1. OH-terminated α-Al2O3(0001) with a bridging-OH coverage of 15.3 per nm², reaction O-SiMe3* + ZnEt2 → O-ZnEt* + SiMe3Et (inhibitor's displacement; following O-H* + SiMe3(NMe2) → O-SiMe3* + HNMe2; the grafted Si is bonded to one O of the surface), 1.37 nm² cell: r²SCAN+rVV10 (remark: not checked against measurements; a lower path may exist) activation energy from the adsorbed state 3.50 eV, apparent activation energy (TS relative to the separated reactants) 2.68 eV, reverse activation energy from the adsorbed products 3.34 eV, effective energy barrier including the desorption step (largest climb from any state to any later state) 3.50 eV
2. Si(111) whose top-layer Si atoms each carry one F, etch step F(g) → F (on the site's own Si), with none of the surface's bonds parted (the first reaction of F• near the Si-Si back bond of (*Si)3SiF), 1.15 nm² cell: r²SCAN+rVV10 (remark: this method missed its lab check on barriers; another bond may react more easily; no saddle was found; semilocal DFT tends to lower or remove radicals' barriers) Ea from the initial state of the path 0.00 eV
3. chlorine-terminated Ge(110) surface, reaction SiH2Cl2(g) + Cl* → H* + SiHCl3(g) (exchange with a surface group; the two bonds swap partners) at a surface Ge atom, 1.36 nm² cell: ωB97M-V//r²SCAN+rVV10 (remark: not checked against measurements; includes the strain of a crowded layer) activation energy from the adsorbed state 2.24 eV, apparent activation energy (TS relative to the separated reactants) 1.89 eV, reverse activation energy from the adsorbed products 2.96 eV, effective energy barrier including the desorption step (largest climb from any state to any later state) 2.24 eV
4. clean NiAl(110) surface, reaction Hf(NMe2)4 → Hf(NMe2)3* + NMe2* (Hf(NMe2)4 = tetrakis(dimethylamido)hafnium), 0.92 nm² cell: RPBE//r²SCAN+rVV10 (remark: r2SCAN+rVV10 missed its lab check on barriers; crowded by its periodic images; the saddle may be that of another motion) activation barrier from the adsorbed state 0.79 eV, apparent barrier (transition state vs. separated reactants) 1.30 eV
5. β-Si3N4(0001) slab capped with 6.0 OH/nm² and 6.0 NH/nm², etch step (*N)2(*NH)SiF + HCl(g) → (*N)(*NH)SiClF + *NH (HCl breaking the Si-N back bond (to *N)), 1.50 nm² cell: r²SCAN+rVV10 (remark: this method missed its lab check on barriers; the surface is metastable, as it has a lower form) activation energy from the adsorbed state 1.53 eV, E(TS) − E(separated reactants) 1.23 eV, reverse barrier from an intermediate 0.16 eV, overall activation energy (maximum energy increase from any state to any subsequent state) 1.53 eV
6. OH-terminated amorphous HfO2 (6.7 OH nm⁻²), reaction C5H13O2Si* + H* → C3H8 + C2H6O2Si* at a full inhibitor layer of trimethoxy(propyl)silane (bound by Si(nPr)(OMe)3 + H* → SiC5H13O2* + CH4O; 2.5 per nm²), 1.19 nm² cell: r²SCAN+rVV10 (remark: this method missed its lab check on layers' densities and losses; one patch of a glass that a learned potential made) energy barrier to reaction 2.25 eV, reaction energy ΔE, products in the adsorbed state -0.13 eV, E_rxn, separated final state 0.25 eV, by-product desorption energy 0.38 eV
7. clean TiN(100) surface, reaction IiPr → C9H15N2* + H* (by C-H scission, on the surface's metal atoms; IiPr = 1,3-diisopropylimidazol-2-ylidene), 1.16 nm² cell: r²SCAN+rVV10 (remark: this method missed its lab check on barriers; crowded by its periodic images) activation barrier from the adsorbed state 1.71 eV
8. hydroxylated (101) surface of α-cristobalite SiO2 with 4.9 single silanol groups nm⁻², etch step (*CH2)2(*O)SiF + H2O(g) → (*CH2)(*O)SiF(OH) + *CH3 (H2O breaking the Si-C back bond; CH2 in place of two of the site's O neighbours), 1.63 nm² cell: RPBE//r²SCAN+rVV10 (remark: r2SCAN+rVV10 missed its lab check on barriers) activation energy from the adsorbed state 2.54 eV, energy of the transition state relative to the isolated reactants 2.26 eV, reverse barrier 1.98 eV
9. (0001) facet of LaF3, ligand transfer F* + HCl → Cl* + HF, which hands Cl to a top La atom (originally bonded to 9 F), 1.33 nm² cell: ωB97M-V//r²SCAN+rVV10 (remark: r2SCAN+rVV10 missed its lab check on barriers) activation energy from the adsorbed state 0.17 eV, energy of the transition state relative to the isolated reactants -0.34 eV, reverse activation energy from the adsorbed products 0.38 eV, overall activation barrier including product desorption (maximum energy increase from any state to a subsequent one) 0.50 eV
10. 2×1-reconstructed Si(001), otherwise H-terminated, reaction SiHCl3(g) → SiHCl2* + Cl* (dissociative adsorption; SiHCl2 goes to the Si atom and Cl to the Ga atom) at the two atoms of one dimer (bare Si and bare Ga), 2.36 nm² cell: RPBE//r²SCAN+rVV10 (remark: r2SCAN+rVV10 missed its lab check on barriers) activation energy from the adsorbed state 0.58 eV, apparent activation energy (TS relative to the separated reactants) 0.71 eV, reverse barrier 1.36 eV, overall activation energy, largest rise from any state to a later one 0.71 eV
11. bare Mo(110), reaction AlMe* → Al* + Me* (further dissociation; following AlMe3 → AlMe2* + Me* and then AlMe2* → AlMe* + Me*; the grafted Al is bonded to four Mo of the surface), 1.12 nm² cell: r²SCAN+rVV10 (remark: not checked against measurements) ΔE‡ 0.75 eV
12. bare W(110), reaction Mo(C6H6)2 → C12H11Mo* + H* (by C-H scission) at a full inhibitor layer of acetylacetone (enol) (bound by Hacac → C5H7O2* + ½ H2; 2.7 per nm²), less one molecule per cell,, 1.48 nm² cell: rev-vdW-DF2//r²SCAN+rVV10 (remark: not checked against measurements; a spectator ligand has slipped on or left its metal; other bonds change too) activation barrier from the adsorbed state 0.34 eV
13. otherwise H-covered Si(001)-2×1, with one Sb atom in the nearest like top site that isn't bonded to the site, reaction SiH2Cl2(g) → SiH2Cl* + Cl* (dissociative adsorption) at the two atoms of one dimer (bare Si and bare Si), no H on Sb, 2.36 nm² cell: r²SCAN+rVV10 (remark: this method missed its lab check on barriers) activation energy from the adsorbed state 0.05 eV, apparent activation energy (TS relative to the separated reactants) -0.37 eV, reverse barrier 2.07 eV, overall activation energy, largest rise from any state to a later one 0.05 eV
14. Cu2O(100) with 5.6 bridging OH per nm² (a model of copper's native oxide), reaction O-H* + SiMe2(NMe2)2 → O-SiMe2(NMe2)* + HNMe2 (SiMe2(NMe2)2 = bis(dimethylamino)dimethylsilane), 1.43 nm² cell: HSE06-D3(BJ)//r²SCAN+rVV10 (remark: r2SCAN+rVV10 missed its lab check on barriers) activation barrier from the adsorbed state 0.99 eV, apparent barrier (transition state vs. separated reactants) -0.11 eV
15. pristine Pt(111) surface, reaction Hf(NMe2)4 → Hf(NMe2)3* + NMe2* (dissociative adsorption), 1.07 nm² cell: rev-vdW-DF2//r²SCAN+rVV10 (remark: r2SCAN+rVV10 missed its lab check on barriers; a higher saddle may lie on the way; crowded by its periodic images; its electronic state is in doubt; the saddle covers only a later part of the step) activation energy from the adsorbed state 0.93 eV, apparent activation energy (TS relative to the separated reactants) -2.56 eV, reverse barrier 0.06 eV
16. 2×1-reconstructed Si(001), otherwise H-terminated, reaction B2H6(g) → BH3* + BH3(g) (dissociative adsorption; one BH3 stays on the C atom) at the two atoms of one dimer (bare Si and bare C), 2.36 nm² cell: ωB97M-V//r²SCAN+rVV10 (remark: r2SCAN+rVV10 missed its lab check on barriers; the saddle covers only part of the step) activation energy from the adsorbed state 0.21 eV, apparent activation energy (TS relative to the separated reactants) -0.08 eV, effective energy barrier including the desorption step (largest climb from any state to any later state) 0.46 eV